Within rev-vdW-DF2, CH₃C* → CH₃* + C* on Mo(110) is found to have a stretched C–C distance of the dissociating bond in the transition state of 2.05 Å, a magnitude of the TS imaginary frequency with the slab atoms held fixed of 451 cm-1, a net adsorbate charge at the transition state from Bader analysis of -1.29 e and a zero-point energy contribution to the forward activation barrier of -0.09 eV.

polar Pca2₁ HfO₂ containing Al on 6.25% of cation sites together with compensating O-site vacancies on 1.56% of O sites ((111) film at 0% biaxial strain, one quasi-random Hf30Al2O63 cell) was studied in r2SCAN+rVV10, where its average dynamical charge of Al, Born (transverse) equals 3.35 e, its average dynamical charge of Hf, Born (transverse) equals 5.15 e and its average dynamical charge of O, Born (transverse) equals -2.56 e.

Si3N4 (space group P63/m) (β-Si3N4-type structure, in shear on (11-20) along [0001], other stresses relaxed) was studied in RPBE, where its true shear stress τ at γ = 1.4% equals 1.40 GPa, its true shear stress τ at γ = 3.5% equals 3.50 GPa, its true shear stress τ at γ = 7% equals 6.91 GPa, its true shear stress τ at γ = 10.5% equals 10.2 GPa, its true shear stress τ at γ = 14% equals 13.2 GPa and its true shear stress τ at γ = 17.5% equals 15.9 GPa.

Within optB86b-vdW on r2SCAN geometries, Si on N's site in Ti2AlN (space group P63/mmc) (remark: not checked against measurements) is found to have a Si impurity formation energy, referenced to bulk Si and N₂ of 5.81 eV.

Within ωB97M-V/SMD//B3LYP-D4, the SiCN cluster model Si(CH₃)(NH₂)₂-NHSiH₃ at the first transition state of its H₃PO₄-facilitated Si–N hydrolysis in water (3 further explicit waters, etchant at 1 mol/L, associative path; at this point: Si-O forms) is found to have a Wiberg bond index (WBI) for the Si-N bond to the departing group of 0.80, an IAO net charge q(Si) of the central atom of 1.69 e, an IAO-derived partial atomic charge on the N being displaced of -1.15 e and a Wiberg bond index (WBI) for the incipient Si–O bond of 0.07.

Within HSE06, La on W's site in 2H-WSe2 (space group P63/mmc) (remark: the carriers may be the host's own; not converged with the cell's size; not checked against measurements) is found to have a zero-phonon line (ZPL) for electron capture at q = 0 of 1.10 eV.

e + Pt(CO)₂(PH₃) → CO + Pt(CO)(PH₃)+ + 2e (dissociative ionization, gas phase) was studied in PBE0-D3(BJ)//ωB97X-D3(BJ) (remark: not checked against measurements), where its thermodynamic threshold (T = 0 K) equals 9.14 eV.

Paired Al and Y vacancies in Al₃Y (space group P6₃/mmc) was studied in RPBE + transition-state theory with r2SCAN vibrations (remark: the same calculation in r2SCAN missed its lab check on diffusion in compounds; a lower path may exist), where its lg D of the defect itself, ⊥ c, 300 °C, D in cm² s⁻¹ equals -20.4.

Within r2SCAN, (Sr, Sn)-codoped w-GaN with Sr on 12.5% and Sn on 12.5% of cation sites (stress-free, one quasi-random Ga36Sr6Sn6N48 cell, single domain) (remark: not checked against measurements; the gap is narrow, which makes responses unsure) is found to have a piezoelectric coefficient e33 of 0.71 C/m2, a piezoelectric coefficient e31 of -0.39 C/m2, a piezoelectric coefficient e15 of -0.29 C/m2 and an effective thin-film piezoelectric coefficient e31,f of -0.63 C/m2.

Within RPBE//r2SCAN+rVV10, the etch step F2(g) → F (on a further Si and a further Si) + F (on the site's own Si), with the surface's Si-Si and Si-Si parted (the first reaction of F2 near the Si-Si dimer bond of (*O)(*Si)(*SiH)SiH; O inserted in one of its back bonds) on Si(100)-(2×1) surface with every surface dimer terminated by one H per atom (1.18 nm² cell) (remark: not checked against measurements) is found to have a reaction energy from the separated reactants to the product of -5.28 eV.

Within r2SCAN, fluorine interstitial defect in a-Ga-Zn-O, Ga/Zn = 1/5 (at a site where it rests at charge -1 as a fluoride ion, with F bonded to Ga at 1.89 Å, Zn at 2.01 Å, Fermi level at the conduction band minimum, against ½F2) (remark: a learned potential made the glass; not checked against measurements; one site in one model) is found to have a defect formation energy E^f[X^q] for q = -1 of -3.50 eV.

An O atom (bonded to 2 In and 1 Zn; 3.03 Å from the defect) at an O vacancy holding two H (charge +2; as one H on metal and a hydroxyl; the missing O was bonded to 2 In, 1 Ga and 1 Zn; nearest metals In at 2.1 Å, Zn at 2.2 Å, In at 2.2 Å, Ga at 2.4 Å and Ga at 3.7 Å) in In-Ga-Zn oxide (amorphous, 10:1:1 metal atomic ratio) was studied in r2SCAN (remark: such values missed their lab check; a learned potential made the glass), where its NQCC C_Q for ¹⁷O equals 4.60 MHz and its ηQ equals 0.70.

The reaction O-H* + Ru(chd)(CO)3 → O-Ru(CO)3(chd·H)* (Ru(chd)(CO)3 = tricarbonyl(1,3-cyclohexadiene)ruthenium) at a full inhibitor layer of butylphosphonic acid (bound by BuPO3H2 + OH* → PC4H10O3* + H2O; 3.4 per nm²) on a-SiO₂ (4.1 OH/nm²) (1.45 nm² cell) was studied in HSE06-D3(BJ)//r2SCAN+rVV10 (remark: not checked against measurements; from a constrained structure, not a true saddle; one patch of a glass that a learned potential made; the slab has a lower form), where its ETS − E(separated reactants) equals 4.87 eV, its surface reaction barrier starting from the adsorbed state equals 5.63 eV and its change in transition-state energy due to the inhibitor (inhibited − uninhibited, most favorable site on each) equals 5.00 eV.

Within harmonic transition-state theory on RPBE//rev-vdW-DF2, the reaction CH3NH2* → CH2NH2* + H* on Ni/Si-terminated NiSi(010) (axes b < a < c) is found to have a decadic logarithm of the forward rate coefficient in s⁻¹ at 200 °C of -2.3, a decadic logarithm of the forward rate coefficient in s⁻¹ at 300 °C of 0.2, a decadic logarithm of the forward rate coefficient in s⁻¹ at 400 °C of 2.0, a log10 of the reverse reaction rate per site in s⁻¹ at unit coverages and 300 °C of -1.3 and a base-10 logarithm of the reactive sticking coefficient at 300 °C of -10.8.

Cu at an interstitial site in zincite (ZnO) (charge +1, no free-carrier scattering, 1e20 defects/cm³, averaged over directions) was studied in r2SCAN + T-matrix and Boltzmann transport (remark: this method missed its lab check on dopants that give free carriers; the defect's scattering is probably a little low), where its relative reduction in κph (300 K) equals 44 % and its additional thermal resistivity at 300 K equals 16 m K/kW.

aqueous [Bi(H2O)8]³⁺ (square antiprismatic, singlet) was studied in B3LYP-D4/C-PCM with no outer waters, where its shortest bismuth–water bond length equals 2.504 Å and its max. bismuth–water bond length r(Bi–Ow) equals 2.530 Å.

near-interface Sn_In plus H in an a-Al₂O₃/a-In₃GaZn₂O₈ stack (6.6 Å into the amorphous In3GaZn2O8 from interface 1) was studied in HISS (remark: one site in one model; not checked against measurements), where its ΔE of the passivation reaction with H₂ molecules as reference, EF = midgap of a-In₃GaZn₂O₈ (ΔE < 0 exothermic) equals -1.84 eV.

Vanadium replacing In in bixbyite In₂O₃ (space group Ia-3) (in its lowest form at each charge) was studied in DD-r2SCAN (remark: not checked against measurements), where its relaxation volume in charge state 0 equals -6.6 Å^3.

Within r2SCAN, an O atom (bonded to 3 In and 1 Zn; 2.98 Å from the defect) at interstitial H (charge -1; as H on metal; nearest metals In at 1.9 Å, In at 2.0 Å, Zn at 3.3 Å, Zn at 3.3 Å and Ga at 3.3 Å) in amorphous InGaZnO4 (remark: not checked against measurements; a learned potential made the glass; usually not the lowest form at this charge; without the cell's charged background, about 0.2 eV higher per unit of positive charge; with the core hole its sign may differ) is found to have an initial-state O 1s core-level binding energy shift relative to the O average in the defect-free film of -0.17 eV and an O 1s BE shift (initial state only, same atom, defective minus pristine) of -0.09 eV.

Within LDA, polar Pca2₁ Hf₀.₅Zr₀.₅O₂ containing Lu on 12.5% of cation sites together with compensating O-site vacancies on 3.12% of O sites (stress-free, one quasi-random Hf14Zr14Lu4O62 cell, uniform polarization reversal with oxygen crossing the cation planes, through Pbcm) (remark: not checked against measurements) is found to have a transition-state energy for polarization switching, relative to the initial polar state of 167.8 meV per formula unit, a ΔE(reversed − initial), same dopant site occupancy of 13.5 meV per formula unit and a Ps along c (ΔP/2) of 72.3 μC/cm².

the reaction CH3CHCHC* → CH2CHCHC* + H* on Rh(211) was studied in harmonic transition-state theory on r2SCAN+rVV10//rev-vdW-DF2 (remark: the same calculation in rev-vdW-DF2 missed its lab check on barriers; the slab's lower magnetic state isn't used), where its decadic logarithm of the forward rate coefficient in s⁻¹ at 200 °C equals 10.8, its decadic logarithm of the forward rate coefficient in s⁻¹ at 300 °C equals 11.1, its decadic logarithm of the forward rate coefficient in s⁻¹ at 400 °C equals 11.2 and its log10 of the reverse reaction rate per site in s⁻¹ at unit coverages and 300 °C equals 6.8.

adsorbed cyclo[C(C(CH₂)(CH₃))CH(O)CHC(CH₂)CHCH] on the Ru(0001) surface was studied in rev-vdW-DF2, where its shortest adsorbate-to-substrate C–Ru bond distance equals 2.15 Å, its shortest adsorbate-to-substrate H–Ru bond distance equals 1.96 Å, its shortest adsorbate-to-substrate O–Ru bond distance equals 1.99 Å, its maximum C-C bond length within the adsorbate equals 1.54 Å, its C-H bond length of the adsorbed species equals 1.15 Å and its C-O bond length of the adsorbed species equals 1.42 Å.

Within r2SCAN+rVV10, AlH3(NMe3) adsorbed on bare C54-TiSi2(001) (coverage 0.64 per nm², intact) (remark: the thin slab distorts; the surface is metastable, as it has a lower form) is found to have a deformation energy of the surface of 0.27 eV, a molecular deformation energy on adsorption of 1.21 eV, a ΔE_int of the deformed adsorbate and slab of -3.80 eV and a nonlocal dispersion component of E_ads of -0.42 eV.

SiMe3(NHSiMe3) adsorbed on amorphous Al2O3 with 7.2 F per nm² (coverage 0.45 per nm², intact) was studied in ωB97M-V//r2SCAN+rVV10 (remark: not checked against measurements; one small patch, and a learned potential made the glass; the surface is metastable, as it has a lower form; a bond of the surface opens), where its Ead (negative values indicate attraction to the surface) equals -1.81 eV.

Within binary-encounter-Bethe (BEB) theory on Hartree-Fock orbitals with an ωB97M-V threshold, gaseous MoI4 (name: molybdenum tetraiodide) (remark: not checked against measurements; its ionization threshold is unsure; Hartree-Fock's electronic state may differ from DFT's) is found to have a Maxwellian electron-impact ionization rate coefficient at Te = 2 eV of 1.3e-15 m³/s, a Maxwellian electron-impact ionization rate coefficient at Te = 3 eV of 8.8e-15 m³/s, a Maxwellian electron-impact ionization rate coefficient at Te = 5 eV of 4.9e-14 m³/s and a Maxwellian electron-impact ionization rate coefficient at Te = 10 eV of 2.2e-13 m³/s.

Within HSE06, substitutional Mo at an inner N site in a freestanding MoSi₂N₄ monolayer (remark: not checked against measurements) is found to have a formation energy when neutral (from bcc Mo and N2 gas) of 6.98 eV.

polar orthorhombic (Pca21) Hf0.5Zr0.5O2 with Y on 12.5% of the cation sites and Nb on 12.5% of the cation sites (stress-free, one quasi-random Hf12Zr12Y4Nb4O64 cell, uniform polarization reversal through the tetragonal structure) was studied in LDA (remark: not checked against measurements), where its transition-state energy for polarization switching, relative to the initial polar state equals 34.8 meV per formula unit, its ΔE(reversed − initial), same dopant site occupancy equals -3.5 meV per formula unit and its Ps along c (ΔP/2) equals 56.1 μC/cm².

Within PBEsol, the surface step with line direction [3-31] on the (110) plane of WSi₂ (C11b structure, unreconstructed, one layer high, from the vicinal (4 3 -3) surface with terraces 7.9 Å wide, for the W atom with 6 neighbours within 3.13 Å) is found to have an outward displacement from the bulk position normal to the vicinal surface of -0.14 Å, an average bond length change relative to bulk of -3.6 % and a centre of gravity of the occupied d states referenced to the Fermi energy of -2.28 eV.

A Zn atom (neighbours O at 1.95, 1.95 and 1.98 Å; H at 1.68 Å; nearest metal Ga at 3.15 Å; 1.68 Å from the defect) at interstitial H (charge 0; as H on metal; nearest metals Zn at 1.7 Å, Zn at 1.8 Å, Zn at 3.0 Å, In at 3.6 Å and In at 3.7 Å) in In-Ga-Zn oxide (amorphous, 3:1:2 metal atomic ratio) was studied in HSE06 on r2SCAN geometries (remark: a learned potential made the glass; the structure isn't a minimum in HSE06; the isotropic part lacks core polarization; this form is never the stable one in HSE06), where its isotropic ⁶⁷Zn hyperfine coupling constant equals 15.8 MHz, its ⁶⁷Zn hyperfine principal value (smallest in magnitude) equals 4.5 MHz, its ⁶⁷Zn hyperfine coupling Ayy (intermediate-magnitude principal value) equals 13.6 MHz and its zinc-67 principal hyperfine parameter A of largest magnitude equals 29.2 MHz.

Hexanethiol adsorbed on bare W(110) (1.13 nm² cell) was studied in transition-state theory on rev-vdW-DF2//r2SCAN+rVV10 (remark: this method missed its lab check on desorption), where its Ea(molecular desorption, 250 °C) in the Arrhenius rate law equals 1.96 eV, its 150 °C rate constant for desorption as the intact molecule, as log10(k/s⁻¹) equals -4.4, its 250 °C rate constant for desorption as the intact molecule, as log10(k/s⁻¹) equals 0.1, its 350 °C rate constant for desorption as the intact molecule, as log10(k/s⁻¹) equals 3.1 and its 450 °C rate constant for desorption as the intact molecule, as log10(k/s⁻¹) equals 5.3.

The extrinsic stacking fault on (0001) in CdSe (space group P63mc) was studied in LDA on r2SCAN geometries, where its change in electron potential energy across the fault in the direction of the cation face equals -0.057 eV.

Within r2SCAN, (10-10) cleavage through a layer of interstitial H in AlN (space group P6₃mc) (wurtzite structure, 1.62 H per nm² or 1 per 4 primitive cells of the plane, neutral cell, cut between atomic planes 1.79 Å apart, with Al and N outermost on both sides, with H on the relaxed surface after cleaving) (remark: may depend on the slab's thickness; on a k-mesh that may miss the band edges) is found to have a computed slab band gap including surface states of 1.08 eV.